ωB97X-D3(BJ) gives gaseous CoH(iPr-amd)⁺ (quintet, cation of: (N,N'-diisopropylacetamidinato)hydridocobalt) (remark: a ground state's spin is unsure) a Hirshfeld charge on the Co atom of 0.44 e, a Hirshfeld charge on the lone H on the central Co of -0.12 e, a Hirshfeld charge on the N,N'-diisopropylacetamidinato ligand of 0.69 e, a Hirshfeld spin population on the Co atom of 2.83, a Hirshfeld spin population on the lone H on the central Co of 0.09 and a Hirshfeld spin population on the N,N'-diisopropylacetamidinato ligand of 1.09.